Na2Cu(SeO4)2 (P-1) was studied in r2SCAN+U, where its average atomic basin volume of sodium from Bader analysis equals 8.9 Å³, its average atomic basin volume of copper from Bader analysis equals 12.0 Å³, its average atomic basin volume of selenium from Bader analysis equals 8.1 Å³ and its average atomic basin volume of oxygen from Bader analysis equals 16.9 Å³.
BaPd6In4 (P-6m2) was studied in r2SCAN meta-GGA, where its average atomic basin volume of barium from Bader analysis equals 25.3 Å³, its average atomic basin volume of palladium from Bader analysis equals 20.5 Å³ and its average atomic basin volume of indium from Bader analysis equals 18.2 Å³.
Within r2SCAN meta-GGA, Fe3Co5 (Cmmm) is found to have an average atomic basin volume of iron from Bader analysis of 10.8 Å³ and an average atomic basin volume of cobalt from Bader analysis of 11.6 Å³.
Ti2CoNiRh2Al2 (P-4m2) was studied in r2SCAN meta-GGA, where its average atomic basin volume of titanium from Bader analysis equals 9.2 Å³, its average atomic basin volume of cobalt from Bader analysis equals 15.3 Å³, its average atomic basin volume of nickel from Bader analysis equals 15.3 Å³, its average atomic basin volume of rhodium from Bader analysis equals 22.3 Å³ and its average atomic basin volume of aluminum from Bader analysis equals 6.6 Å³.
Within r2SCAN meta-GGA, KAuIn3 (I4mm) is found to have an average atomic basin volume of potassium from Bader analysis of 21.1 Å³, an average atomic basin volume of gold from Bader analysis of 32.1 Å³ and an average atomic basin volume of indium from Bader analysis of 28.5 Å³.
Cr2Pt9Zn (P4/mmm) was studied in r2SCAN meta-GGA, where its average atomic basin volume of chromium from Bader analysis equals 9.4 Å³, its average atomic basin volume of platinum from Bader analysis equals 16.5 Å³ and its average atomic basin volume of zinc from Bader analysis equals 9.8 Å³.
Ca2PtInO6 (P21/c) was studied in r2SCAN meta-GGA, where its average atomic basin volume of calcium from Bader analysis equals 11.4 Å³, its average atomic basin volume of platinum from Bader analysis equals 11.7 Å³, its average atomic basin volume of indium from Bader analysis equals 11.3 Å³ and its average atomic basin volume of oxygen from Bader analysis equals 12.8 Å³.
Within r2SCAN meta-GGA, Sr2ScRh4Sn3 (P-4m2) is found to have an average atomic basin volume of strontium from Bader analysis of 18.9 Å³, an average atomic basin volume of scandium from Bader analysis of 12.3 Å³, an average atomic basin volume of rhodium from Bader analysis of 25.2 Å³ and an average atomic basin volume of tin from Bader analysis of 23.4 Å³.
CaAu2In5 (Immm) was studied in r2SCAN meta-GGA, where its average atomic basin volume of calcium from Bader analysis equals 16.2 Å³, its average atomic basin volume of gold from Bader analysis equals 28.8 Å³ and its average atomic basin volume of indium from Bader analysis equals 23.7 Å³.
MgPd9Cu2 (P4/mmm) was studied in r2SCAN meta-GGA, where its average atomic basin volume of magnesium from Bader analysis equals 5.3 Å³, its average atomic basin volume of palladium from Bader analysis equals 16.2 Å³ and its average atomic basin volume of copper from Bader analysis equals 11.2 Å³.
CaCu5In2 (Immm) was studied in r2SCAN meta-GGA, where its average atomic basin volume of calcium from Bader analysis equals 14.1 Å³, its average atomic basin volume of copper from Bader analysis equals 16.1 Å³ and its average atomic basin volume of indium from Bader analysis equals 22.8 Å³.
Within r2SCAN meta-GGA, La2InF2 (I4/mmm) is found to have an average atomic basin volume of lanthanum from Bader analysis of 23.0 Å³, an average atomic basin volume of indium from Bader analysis of 41.3 Å³ and an average atomic basin volume of fluorine from Bader analysis of 12.9 Å³.